## CaSn(BO3)2 in R-3
r2SCAN results
density: 4.17 g/cm³
energy above competing phases: -16 meV/atom
cohesive energy: 6.11 eV/atom
experiment: density = 4.22 g/cm³ (nordenskiöldine, dolomite type, calculated from X-ray cell)

## Sc₂Zn₃Al₃ in Pmmm
r²SCAN+rVV10 results
density: 4.61 g/cm³
energy above competing phases: 28 meV/atom
cohesive energy: 3.49 eV/atom
states at Fermi level: 0.41 per eV per atom

## CuAu-ordered CuInS2 in P-4m2
r²SCAN+rVV10 results
shear modulus: 26 GPa
Young's modulus: 71 GPa

## Sc₂HfN₃ in I4/mmm
r2SCAN results
energy of formation: -2.16 eV/atom

## Fe₆CoSi in P4/mmm
r2SCAN results
volume: 11.4 Å³/atom

## Ba3Nb2O7 in I4/mmm
r2SCAN results
density: 6.50 g/cm³
cohesive energy: 6.31 eV/atom
states at Fermi level: 0.23 per eV per atom

## CaAsI in P2₁/m
r2SCAN results
density: 4.43 g/cm³
energy above competing phases: 27 meV/atom
cohesive energy: 3.42 eV/atom
states at Fermi level: 0.09 per eV per atom

## OsGe in P2₁3
r2SCAN results
energy of formation: 0.12 eV/atom

## AgBi24Sb7Se48 in Cm
r²SCAN+rVV10 results
energy of formation: -0.36 eV/atom

## Tm3Al5O12 in Ia-3d
r2SCAN results
density: 6.58 g/cm³
energy above competing phases: -20 meV/atom
experiment: density = 6.48 g/cm³ (garnet)

## CaBiO₃ in R3
r2SCAN results
density: 6.64 g/cm³
energy above competing phases: 12 meV/atom
cohesive energy: 4.56 eV/atom

## hexagonal perovskite Ba₅Ta₄O₁₅(0001)
r2SCAN results
adsorption energy of H2O on a metal or metalloid ion: -0.84 eV
adsorption energy of NH3 on a metal or metalloid ion: -0.64 eV
adsorption energy of H2O on a metal or metalloid ion less that of NH3: -0.20 eV

## SrAu₂As₄(117) in Fddd
r2SCAN results
surface energy: 0.47 J/m2

## Zr₃GeO₈ in I4̄2m
r2SCAN results
shear modulus: 64.1 GPa
Young's modulus: 175 GPa

## Sr₃Bi₅(031) in Fdd2
r2SCAN results
surface energy: 0.39 J/m2

## Hg7In32TcSe24 in P1, (111) surface
r²SCAN+rVV10 results
remark: perhaps lowered by a distortion
surface energy: 0.47 J/m2

## body-centered cubic Ta
r2SCAN results
energy of formation: 0.00 eV/atom

## BaTiSi3O9 in P-6c2, (11-20) surface
r2SCAN results
ionization energy: 6.47 eV

## HfIr₂ in I4₁/amd
r2SCAN results
shear modulus: 126 GPa
Young's modulus: 326 GPa

## Sr₄Cu₂O₇ in P2₁/c, neutral vacancy on the O sublattice, oxygen chemical potential at its upper limit
r2SCAN results
defect formation energy: 1.31 eV

## Mg4Ti5MoO16 in P1
r2SCAN results
shear modulus: 62 GPa
Young's modulus: 161 GPa

## Sr₄CoO₆ in R3̄c
r2SCAN results
density: 5.40 g/cm³
cohesive energy: 5.13 eV/atom

## Bi₂ZrO₅ in Pnma, Co dopant on a Zr site
r²SCAN, against HSE06's band edges results
defect's donor level, below the conduction-band bottom: 2.26 eV
defect's acceptor level, above the valence-band top: 0.38 eV
defect's deepest level, from the nearer band edge: 0.62 eV

## SrPd4Au8 in I4/mmm
RPBE results
adsorption energy of OOH by RPBE: 3.15 eV